First-principles data

a-In-Zn-O (In:Zn = 1:1) containing an H_i defect, defect charge -1, H bridging Zn and In at 1.69 and 1.84 Å respectively, H to nearest O 2.45 Å by r²SCAN (remark: a learned potential made the glass; this method's wavenumbers just missed their lab check) -> highest-frequency H vibrational mode (harmonic) 1746 cm^-1, q_Bader(H) -0.45 e
gaseous MoO2ClI, name: chloroiododioxomolybdenum by binary-encounter-Bethe (BEB) theory on Hartree-Fock orbitals with an ωB97M-V threshold (remark: not checked against measurements; Hartree-Fock's electronic state may differ from DFT's) -> total ionisation cross section σ_ion for 100 eV electrons 13.1 Å², total ionisation cross section σ_ion for 200 eV electrons 10.5 Å², total ionisation cross section σ_ion for 500 eV electrons 6.26 Å², total ionisation cross section σ_ion for 1000 eV electrons 3.82 Å²
gaseous 4-CF3C6H4NH2⁺, doublet, cation of: 4-(trifluoromethyl)aniline by ωB97X-D3(BJ) -> Hirshfeld group charge of NH2 0.37 e, minimum q_Hirshfeld over C atoms not bonded to H 0.04 e, Hirshfeld charge of the most positive C site with no H attached 0.25 e, least positive Hirshfeld (stockholder) charge carried by any one CH group 0.09 e, maximum Hirshfeld group charge q_max(CH) 0.11 e, Hirshfeld charge q(F) per atom -0.07 e
Li-site Ta at the (11-20) 180° domain boundary in R3c LiNbO3, Y-type wall, q = +4, defect at (0.25, 0.25, 0.25) in the rhombohedral cell of the paraelectric parent, 82 Å² of wall per defect by PBEsol on r2SCAN+rVV10 geometries (remark: not checked against measurements; a well on the path isn't counted; uncorrected for its images' field, which can attract the wall) -> activation energy for the domain wall to step through the defect (easier direction) 1.227 eV, energy barrier for the domain wall to step through the defect in the harder direction 1.236 eV, overall activation energy for the domain wall to cross the defect, easier direction 1.288 eV, overall activation energy for the domain wall to cross the defect, harder direction 1.349 eV
gas-phase dissociation Si(NMe2)3(NEtMe) → Si(NMe2)3 + NEtMe by ωB97M-V//ωB97X-D3(BJ) (remark: not checked against measurements) -> energy required to break the bond at T = 0 K 4.31 eV
intermediate in the aqueous cleavage of the B-N bond of B(OH)2-NHB(NH2)2 (a cluster model of boron nitride) by HF, 3 further explicit waters, etchant at 1 mol/L, associative path; at this point: adduct by ωB97M-V/SMD//B3LYP-D4 -> bond order (Wiberg) of the B–N linkage to the departing fragment 0.56, intrinsic atomic orbital (IAO) charge on the B center 0.95 e, charge of the departing N atom in the intrinsic atomic orbital basis -0.74 e, Wiberg bond index of the newly formed B–F bond 0.71
near-interface Si dangling bond with two O and one Si back-bonds at SiO2 on Si(110), 1.4 Å into the amorphous SiO2 from interface 1, total charge -1, reaction: Si-H + H in a bond of the channel → bare Si + H2 by HISS (remark: one path at one site in one model; the bonds that change differ from those named; the products have a lower arrangement; the same calculation in HSE06 missed its lab check) -> energy of the final state relative to the neutral dangling bond alone, H2 in the gas and an electron at the conduction edge of Si 0.97 eV
gaseous GeH2(OH)⁻, singlet, anion of: dihydrido(hydroxo)germanium by ωB97X-D3(BJ) -> net Hirshfeld charge on the Ge atom -0.27 e, Hirshfeld charge on each terminal H atom bonded to the central Ge -0.19 e, sum of Hirshfeld atomic charges over the OH ligand -0.35 e
amorphous form of InGaZnO4, In atom (bonded to 5 O; 3.01 Å from the defect) at an O vacancy (charge 0; the missing O was bonded to 1 In and 2 Ga; nearest metals Ga at 1.9 Å, In at 2.2 Å, Ga at 3.0 Å, In at 3.0 Å and Zn at 3.5 Å) by HSE06 on r2SCAN geometries (remark: such values missed their lab check, which had only other elements; a learned potential made the glass; includes a lasting rearrangement of the glass) -> C_Q(¹¹⁵In) -87 MHz
amorphous Al2O3 with 7.2 OH per nm², reaction O-H* + MoO2Cl2 → O-MoO2Cl* + HCl at a full inhibitor layer of hexafluoroacetylacetone (enol) (bound by Hhfac + OH* → C5HO2F6* + H2O; 2.7 per nm²), less one molecule per cell,, 1.11 nm² cell by r2SCAN+rVV10 (remark: one patch of a glass that a learned potential made; the slab has a lower form) -> reacting H-Cl distance at the transition state 1.61 angstrom, reacting Mo-O distance at the transition state 2.19 angstrom, reacting O-H distance at the transition state 1.13 angstrom, reacting Mo-Cl distance at the transition state 3.41 angstrom
yttrium monosilicide (Cmcm), hop of a host Y atom into an adjacent Y vacancy, jump distance 3.69 Å, fractional displacement (-0.5, -0.22, -0.5) by LAK + a wind-force scattering model (remark: the same calculation in r2SCAN missed its lab check; its sign is often wrong in transition metals) -> wind effective charge–resistivity product K for current along the hop direction (negative if the atom is pushed with the electrons) -187 uOhm cm
tetragonal (P42/nmc) ZrO2 with Ge on 6.25% of the cation sites, clamped to the polar phase's (111) plane at -3% biaxial strain, in its own lowest orientation, one quasi-random Zr30Ge2O64 cell by r2SCAN+rVV10 (remark: this method missed its lab check; the tetragonal cell is distorted, and is tetragonal only on average) -> average clamped static dielectric constant 28.7, out-of-plane static permittivity at fixed strain, fourfold axis about 55° from the film normal 30.5, minimum principal static dielectric constant (clamped, constant strain) 18.3, ε_2^S (static, ε_1^S ≤ ε_2^S ≤ ε_3^S, principal values) 31.4, maximum principal static dielectric constant, strain-clamped 36.3
Si–N bond cleavage in Si(OH)3-NHSi(CH3)3 (a cluster model of SiCN) by HF2⁻ in aqueous solution, explicit solvation by 3 further H2O, 1 mol dm⁻³ etchant, by an associative mechanism by LC-ωPBE-D3(BJ)/SMD//B3LYP-D4 (remark: this method missed its lab check) -> Gibbs free energy of the reactant complex relative to the separated reactants at 25 °C 16.4 kJ mol⁻¹, relative Gibbs energy of TS1 (Si-F formation, 25 °C, separated reactants taken as zero) 48.2 kJ mol⁻¹, relative Gibbs energy of the intermediate adduct (25 °C, separated reactants taken as zero) -0.8 kJ mol⁻¹, Gibbs free energy of TS2 (Si–N bond cleavage) relative to the separated reactants at 25 °C 10.9 kJ mol⁻¹, ΔG_PC relative to isolated reactants (T = 25 °C) -22.8 kJ mol⁻¹
interstitial H near the pseudomorphic Al0.25Ga0.75N/GaN(0001) interface, 2.5 Å into the Al0.25Ga0.75N from interface 1, the Ga face, (0001), of GaN against Al0.25Ga0.75N, bonded to 1 Ga + 1 N at charge +1, bonded to 1 Al + 2 Ga at charge -1 by TASK (remark: one site in one model; its depth differs with its charge; the same calculation in HSE06 missed its lab check) -> trap energy E_T − E_V for the +1/-1 transition, with respect to the GaN valence band 2.37 eV
amorphous In-Ga oxide (In:Ga = 1:1), O atom (bonded to 3 In and 1 Ga; 2.70 Å from the defect) at interstitial H (charge +1; as a hydroxyl; nearest metals Ga at 2.4 Å, In at 2.6 Å, Ga at 2.9 Å, In at 3.0 Å and In at 3.2 Å) by r²SCAN (remark: not checked against measurements; a learned potential made the glass; without the cell's charged background, about 0.2 eV higher per unit of positive charge; with the core hole its sign may differ) -> O 1s BE shift (initial state only) vs. mean O BE of the defect-free film -0.04 eV, O 1s binding energy shift without final-state effects, relative to the same atom in the absence of the defect 0.15 eV
rhodium (Fm-3m), suspended (111)-oriented film, 1.1 nm in thickness,, 5 atomic layers thick, top surface covered by an ordered hydrogen overlayer at 8 atoms nm⁻², T = 300 K, current ∥ [10-1] by r²SCAN (remark: not checked against measurements; magnetic here, unlike the bulk, perhaps spuriously; functionals differ widely on its moments) -> ballistic electrical conductance per unit transverse length 23.4 G₀/nm, area-specific ballistic conductance G_bal/A 1.65 ×10¹⁵ S/m², area-normalized ballistic conductance relative to bulk 0.713, conductivity normalised by its bulk value at the same constant τ 0.537, percentage of ballistic conductance carried by majority-spin electrons 50 %, ballistic conductance relative to the clean film along the same crystal direction 0.931
gaseous PO(OMe)2⁺, singlet, cation of: dimethoxooxophosphorus by ωB97X-D3(BJ) -> min. P-O distance (centre to ligand) 1.437 angstrom, longest P–O distance from the central atom to a ligand 1.511 angstrom, θ_min(O–P–O) 107 °, largest oxygen–phosphorus–oxygen bond angle 127 °
L12 PdCu3 (Pm-3m), (001)-oriented single crystal, current in the (001) plane at 90° to [100], completely diffuse boundary scattering at the surfaces by r2SCAN + a Boltzmann size-effect model (remark: not checked against measurements; its bulk resistivity comes from a calculation that missed its lab check) -> ρ_film (5 nm, 295 K) 7.95 uOhm cm, ρ_film (10 nm, 295 K) 5.79 uOhm cm, ρ_film (20 nm, 295 K) 4.42 uOhm cm
Σ27 (115)[1-10] symmetric tilt grain boundary in CsCl-type RuAl by PBEsol + Landauer transport (remark: the same calculation in r2SCAN missed its lab check on pure metals' clean boundaries; its magnetic state is unsure) -> AR 0.701 fΩ m², electron reflection coefficient R (mean) 47.7 %, area-normalized Landauer conductance 0.6804 ×10¹⁵ S/m²
gas-phase abstraction Ru(EtCp)(dmpd) + H → Ru(cyclo[C(CH2CH2)CHCHCHCH])(dmpd) + H2, dmpd: 2,4-dimethylpentadienyl by ωB97M-V//ωB97X-D3(BJ) (remark: this method missed its lab check on transition metals' reaction enthalpies) -> reaction enthalpy ΔH_r (298 K) 39.0 kJ mol⁻¹, Gibbs free energy of reaction at 100 °C and 1 bar 34.4 kJ mol⁻¹, Gibbs free energy of reaction at 200 °C and 1 bar 32.8 kJ mol⁻¹, Gibbs free energy of reaction at 300 °C and 1 bar 31.2 kJ mol⁻¹, Gibbs free energy of reaction at 400 °C and 1 bar 29.4 kJ mol⁻¹
HfO2 (P42/nmc), Sc on Hf's site by HSE -> shortest Sc–O bond length, q = +1 2.00 angstrom, Δr(Sc) from the lattice site, q = +1 0.30 angstrom, shortest Sc–O bond length, q = -1 2.08 angstrom, Δr(Sc) from the lattice site, q = -1 0.01 angstrom
fluorinated β-Ga2O3(010) with 11.6×10¹⁴ F/cm², reaction Ga* + F* + C2H6(g) → Ga(C2H5)* + HF(g) at a top Ga atom (originally bonded to 3 F and 2 O), cell area 1.37 nm² by HSE06-D3(BJ)//r2SCAN+rVV10 (remark: not checked against measurements; the surface is metastable, as it has a lower form) -> ligand uptake energy (negative = exothermic) 0.68 eV
gas-phase dissociation BHMeCl → BHCl + CH3 by ωB97M-V//ωB97X-D3(BJ) (remark: not checked against measurements) -> energy required to break the bond at T = 0 K 4.59 eV
reconstructed hydroxylated (0001) surface of hexagonal La2O3 with 5.0 of its OH groups per nm² replaced by fluorine, cell area 1.20 nm² by rev-vdW-DF2//r2SCAN+rVV10 -> shift of the vacuum level from the unmodified surface, relative to the potential deep in the slab 0.58 eV